ordered InGa0.5Al0.5O3 [P-6m2]; DFT-PBE; directional harmonic mean hole mass ⟨1/m_h*⟩⁻¹ 1.824 m_0
InAlO3 [C2/m]; DFT-PBEsol (remark: doubtful); directional harmonic mean hole mass ⟨1/m_h*⟩⁻¹ 0.786 m_0
TeCrO6 [Pm]; PBE+D3(BJ) (remark: doubtful); directional harmonic mean hole mass ⟨1/m_h*⟩⁻¹ 6.223 m_0
Pb3Ti2SnO9 [Pm]; rSCAN (remark: doubtful); directional harmonic mean hole mass ⟨1/m_h*⟩⁻¹ 0.616 m_0
Cs2MnSe2 [Ibam], on the lattice of Cs2MnTe2; DFT-r2SCAN (remark: doubtful); directional harmonic mean hole mass ⟨1/m_h*⟩⁻¹ 1.935 m_0
Ba2HfPbO6 [Cmmm], on the lattice of Sr2HfPbO6; DFT (LDA) (remark: doubtful); directional harmonic mean hole mass ⟨1/m_h*⟩⁻¹ 0.554 m_0
beta-quartz SiO2, +1.2% equibiaxial strain in (0001); DFT-PBEsol (remark: doubtful); directional harmonic mean hole mass ⟨1/m_h*⟩⁻¹ 2.402 m_0
Ga3PAs2 [P3m1], -1% strain applied along the [1-100] axis; DFT-PBEsol; directional harmonic mean hole mass ⟨1/m_h*⟩⁻¹ 0.142 m_0; total energy per atom referenced to zero strain 0.900 meV/atom; uniaxial stress (tension positive) -1.227 GPa
NaMgBO3 [C2/c]; LAK (remark: doubtful); directional harmonic mean hole mass ⟨1/m_h*⟩⁻¹ 1.643 m_0
Sr2ZnN2 [I4/mmm], +2% equibiaxial strain in (100); DFT (LDA) (remark: doubtful); directional harmonic mean hole mass ⟨1/m_h*⟩⁻¹ 0.743 m_0
B4Al2P5As [Pmm2]; DFT-r2SCAN (remark: doubtful: the gap is so narrow that the bands may be inverted); directional harmonic mean hole mass ⟨1/m_h*⟩⁻¹ 0.402 m_0
InGa3P3As [Cm]; DFT (LDA); directional harmonic mean hole mass ⟨1/m_h*⟩⁻¹ 0.130 m_0
ordered ZnS0.75Te0.25 [Cm], under 6 GPa; PBE+D3(BJ) (remark: doubtful); directional harmonic mean hole mass ⟨1/m_h*⟩⁻¹ 0.343 m_0
Ga4Se3S [P3m1], -1% uniaxial strain along [1-100]; PBE+D3(BJ); directional harmonic mean hole mass ⟨1/m_h*⟩⁻¹ 0.261 m_0; total energy per atom referenced to zero strain 0.758 meV/atom; uniaxial stress (tension positive) -0.901 GPa
cubic BaTiO3, -1% strain applied along the [001] axis; PBEsol+U (remark: doubtful); directional harmonic mean hole mass ⟨1/m_h*⟩⁻¹ 1.058 m_0
wurtzite BeSe; DFT-r2SCAN; directional harmonic mean hole mass ⟨1/m_h*⟩⁻¹ 0.456 m_0
gahnite (ZnAl2O4), (001) in-plane biaxial strain of +2.4%, no out-of-plane cell relaxation; rSCAN (remark: doubtful); directional harmonic mean hole mass ⟨1/m_h*⟩⁻¹ 0.929 m_0
Ca2CdSnCl8 [P4mm]; DFT (LDA); directional harmonic mean hole mass ⟨1/m_h*⟩⁻¹ 3.040 m_0
Sb2Se3 [Pnma], +0.75% uniaxial strain along [010]; DFT (LDA); directional harmonic mean hole mass ⟨1/m_h*⟩⁻¹ 0.375 m_0
NbVO5 [Cm], +1.6% equibiaxial strain in (001); rSCAN; directional harmonic mean hole mass ⟨1/m_h*⟩⁻¹ 2.110 m_0
InGa5N6 [Cm]; DFT-PBEsol; directional harmonic mean hole mass ⟨1/m_h*⟩⁻¹ 0.396 m_0
SnMgO2 [Cmc2_1], under 1 GPa; rev-vdW-DF2; directional harmonic mean hole mass ⟨1/m_h*⟩⁻¹ 0.852 m_0
Y3Au3Sb4 [I-43d], -2.4% biaxial strain in the (001) plane; DFT-r2SCAN; directional harmonic mean hole mass ⟨1/m_h*⟩⁻¹ 0.771 m_0; total energy per atom referenced to zero strain 14.20 meV/atom; average of the two in-plane principal stresses (tension taken as positive) -3.983 GPa
Rb2CsScF6 [I4/m]; DFT-r2SCAN (remark: doubtful); directional harmonic mean hole mass ⟨1/m_h*⟩⁻¹ 3.534 m_0